DFT results

r²SCAN+rVV10 gives LiZn8GaSe9S (space group Pm, monoclinic) (non-spin-polarized) a density of 5.02 g/cm³ and a cohesive energy of 3.13 eV/atom.

DFT (r2SCAN) predicts that TaW3N6 (space group P-31m, trigonal) has a density of 11.76 g/cm³, a cohesive energy of 6.48 eV/atom and a states at Fermi level of 0.161 per eV per atom.

DFT (r2SCAN) gives Dy5Lu3Ir2In2 (space group F-43m, cubic) a density of 10.55 g/cm³ and a states at Fermi level of 0.49 per eV per atom.

r²SCAN+rVV10 gives Bi4TeSe5 (space group P-3m1) a density of 7.39 g/cm³, an energy above competing phases of 27 meV/atom and a cohesive energy of 3.01 eV/atom.